DFT results

A Ga dopant on an Al site neighboring a Si dopant on an Al site in theta-Al2O3 (charge 0, spin 1/2, on the Al site with 4 O at a mean 1.77 Å and the Al site with 4 O at a mean 1.77 Å, about C1 symmetry, nucleus: O with 1 Si at 1.66 Å, 1 Al at 1.80 Å and 1 Ga at 1.95 Å, 1.66 Å from the atom with the most spin) was studied in r²SCAN on HSE06 geometries (remark: this charge is never the stable one; in a test radical the isotropic part was over 25% off the all-electron value), where its isotropic ¹⁷O hyperfine coupling a equals -211 MHz and its axial ¹⁷O hyperfine coupling b (A∥ = a + 2b) equals -20.8 MHz.
A Ba dopant on a Hf site neighboring a Li interstitial in monoclinic HfO2 (P2_1/c, monoclinic) (charge 0, spin 1/2, about C1 symmetry, nucleus: O with 1 O at 2.06 Å and 3 Hf at 2.13 to 2.30 Å, with the most spin) was studied in r²SCAN on HSE06 geometries (remark: this charge is never the stable one; in a test radical the isotropic part was over 25% off the all-electron value), where its isotropic ¹⁷O hyperfine coupling a equals -108 MHz and its axial ¹⁷O hyperfine coupling b (A∥ = a + 2b) equals -94.5 MHz.
A Mg dopant on a Zr site neighboring a Nb dopant on a Zr site in monoclinic ZrO2 (P2_1/c, monoclinic) (charge -2, spin 1/2, about C1 symmetry, nucleus: O with 3 Zr at 2.13 to 2.27 Å and 1 Nb at 2.19 Å, 2.19 Å from the atom with the most spin) was studied in DD-PBE0 on HSE06 geometries, where its isotropic ¹⁷O hyperfine coupling a equals 0.77 MHz, its axial ¹⁷O hyperfine coupling b (A∥ = a + 2b) equals -3.04 MHz and its net spin on the atom (in its Voronoi cell) equals 0.029 electrons.